Co/Si-terminated CoSi2(110) with adsorbed SiHF
functional: rev-vdW-DF2
net charge of the adsorbed species by Bader analysis: 0.12 e
adsorbate-induced work function change, one adsorbate per 1.21 nm²: 0.16 eV
maximum harmonic vibrational wavenumber of the adsorbate: 2145 1/cm

bare monoclinic HfO2(-111), O atom (bonded to C, and to Hf of the surface) of intact adsorbed acetone, coverage 0.76 per nm²
functional: r2SCAN ΔSCF on r2SCAN+rVV10 geometries
remark: its lab check passed, but had no case like this; a bond of the surface opens
O 1s binding energy (referenced to the vacuum level of the adsorbate-free surface, calibrated to one measured line): 535.85 eV
ΔEB(O 1s) relative to the substrate line: 0.37 eV
initial-state contribution to the substrate-referenced oxygen 1s binding-energy shift: -0.42 eV
O 1s core-level shift from the substrate line (final-state part only): 0.79 eV

solid Sn(C6H11S)4 (C6H11S has SMILES [S-]C1CCCCC1), molecular crystal, space group P42/n, 2 formula units per primitive cell
functional: PBE0-D4//rev-vdW-DF2
remark: the same calculation in rev-vdW-DF2 missed its lab check on differences between like compounds; melting and decomposition are ignored; this method overstates metal-organics' vapor pressures, on average over tenfold; a very soft mode may overstate the entropy and pressure
log10(p_vap/Pa) at 175 °C: 3.5

amorphous In-Ga-Zn-O (In:Ga:Zn = 2:3:1), Ga atom (neighbours O at 1.88, 1.91, 1.98 and 2.06 Å; H at 1.70 Å; nearest metal Ga at 3.25 Å; 1.7 Å from the defect) at interstitial H (charge -1; as H on metal; nearest metals Ga at 1.7 Å, In at 2.2 Å, Ga at 2.8 Å, Zn at 2.9 Å and In at 3.0 Å)
functional: HSE06 on r2SCAN geometries
remark: such values missed their lab check; a learned potential made the glass; usually not the lowest form at this charge; includes a lasting rearrangement of the glass
⁷¹Ga quadrupole coupling constant (C_Q): -17.6 MHz
electric field gradient asymmetry parameter: 0.41